Q: What does DFT-r2SCAN give for interstitial Cu in amorphous MgAl2O4 (charge 0, mean over cells' lowest sites) (remark: not checked against measurements; a learned potential made the glass)?
A: The solution energy (against bulk Cu) is 2.93 eV and the solution energy (against a free Cu atom) is -0.97 eV.

Q: What does rev-vdW-DF2 on r2SCAN+rVV10 geometries give for one CH4 molecule in H-free amorphous silicon oxycarbide with 9 at.% C (Si42C10O64 model) (at one cell's lowest site, centred 3.49 Å from the nearest atom of the undisturbed glass, closest contact H to O 2.76 Å) (remark: not checked against measurements; the glass is a bond-switching model)?
A: The solution energy (from the free gas, negative if bound) is -0.37 eV.